First-principles data

r2SCAN+rVV10 run on bare Ru(0001) surface, inhibitor layer of ethanethiol (bound by EtSH → C2H5S* + ½ H2), 1.57 nm² supercell, coverage of 0.6 molecules/nm² finished: average length of the S–Ru bonds anchoring the molecules to the surface = 2.29 angstrom, mean Q_Bader of a molecule's largest adsorbed fragment = -0.24 e, change in cell dipole moment relative to the uninhibited surface, positive with the positive end outward = 0.53 e Å
ωB97X-D3(BJ) run on the gas-phase ligand exchange AlH(CH3)2 + Al(C2H5)3 → AlH(C2H5)(CH3) + Al(C2H5)2(CH3) finished: reacting Al-C bond length in reactant 1 = 1.95 angstrom, MBO(Al–C) for the reacting bond in the first reactant = 1.06, atomic charge of Al in the first reactant from Hirshfeld population analysis = 0.55 e, second reactant's reacting Al–C bond length = 1.96 angstrom, Mayer's bond order for the reacting aluminum-carbon bond in the second-listed reactant = 1.03, Hirshfeld charge of the aluminum atom in the second reactant = 0.57 e